Q: What does optB88-vdW//rev-vdW-DF2 give for the reaction acac* → CH3CCHC(CH3)O* + O* on Al/Cu-terminated η2-CuAl(001) (axes b < c < a) (acac: acetylacetonate) (remark: not checked against measurements)?
A: The ΔE_rxn (species adsorbed separately) is -0.67 eV.

Q: What does PBEsol with spin-orbit coupling give for Janus monolayer SnGeSe2 of SnS type with Ge–Se in the top sublayer and Sn–Se in the bottom sublayer (initialized with a polar distortion and relaxed) (remark: not checked against measurements)?
A: The calculated bandgap is 0.77 eV.

Task: estimate the r2SCAN+rVV10 result for initially bare Si(100), with buckled dimers (p(2×2)), after adsorbing 13.5 I per nm² (1.18 nm² cell) (remark: a rebuilt layer, which a real surface needn't reach; from a provisional projection).
Answer: ⟨ICOHP⟩ of intact Si–Si back bonds, before modification, surface Si sites taking up 1 added I -5.44 eV and mean ICOHP of the intact Si–Si back bonds after modification, for surface Si bonded to 1 added I -5.28 eV

Task: estimate the LAK on r2SCAN geometries result for a hydroxyl's O at interstitial H (charge -1; with two electrons trapped on metals) in amorphous In-Ga-Zn-O (In:Ga:Zn = 5:1:3) (remark: such values missed their lab check; a learned potential made the glass; most sites may ionize in a larger cell; some sites aren't minima in HSE06; most sites include a lasting rearrangement of the glass; most sites are probably less stable than at charge +1).
Answer: mean absolute nuclear quadrupole coupling constant C_Q of oxygen-17 across 26 sites 5.04 MHz, min abs(C_Q) of ¹⁷O over 26 sites 1.85 MHz, 26-site maximum of the magnitude of C_Q = eQV_zz/h for O-17 7.36 MHz, standard deviation (1σ) of the magnitude of the ¹⁷O quadrupolar coupling constant C_Q over 26 sites 1.23 MHz, absolute value of C_Q(¹⁷O), averaged over the 10 sites with 2 In + 1 Zn coordination 4.90 MHz and mean magnitude of the nuclear quadrupole coupling constant C_Q of ¹⁷O over the 4 sites bonded to 3 In 4.93 MHz